* LiCaSb (Pnma, orthorhombic), temperature: 300: hybrid DFT (HSE06) component of the lattice thermal conductivity tensor along c at 300 K (DFT-HSE06, BTE) 2.77 W/(m K)